DFT results

compound	system	method	remark	result
free-standing (110) slab of polar orthorhombic (Pca21) HfO2 with 8 cation layers	polar c axis, 3 NH substituting for O per face in a 36 Å² surface cell	r2SCAN+rVV10	not checked against measurements; sensitive to the arrangement of H; the k-mesh can miss a band edge	E_vac − E_CBM(bulk) averaged over both faces 1.15 eV
free-standing (011) slab of polar orthorhombic (Pca21) ZrO2 with 12 cation layers	polarization along c, per 38 Å² cell: 3 H2O on each side, 1 H⁺ removed from the positive side and added to the negative side	r2SCAN+rVV10	not checked against measurements; sensitive to the arrangement of H; the k-mesh can miss a band edge	χ (bulk CBM, P⁺ surface) 2.18 eV; bulk-based EA of the negatively polarized surface 1.67 eV
a free-standing (011) film of 10 cation layers cut from polar orthorhombic (Pca21) Hf0.5Zr0.5O2	polar axis c, Hf and Zr in alternate planes, bare	r2SCAN+rVV10	not checked against measurements; it may have no barrier to the lower form; only metastable; the k-mesh can miss a band edge	χ (bulk CBM, P⁺ surface) 0.70 eV; bulk-based EA of the negatively polarized surface 3.16 eV